First-principles data

HfPtGa (#189) was studied in DFT (r2SCAN), where its resistivity–mean free path product along the worst axis equals 591 ×10⁻¹⁶ Ω m².
BiScSe3 (R3m) was studied in r2SCAN+rVV10, where its elastic tensor component C11 equals 91.0 GPa, its elastic tensor component C12 equals 26.8 GPa, its elastic tensor component C13 equals 16.3 GPa, its elastic tensor component C33 equals 46.5 GPa, its elastic tensor component C44 equals 15.1 GPa and its elastic tensor component C14 equals -5.6 GPa.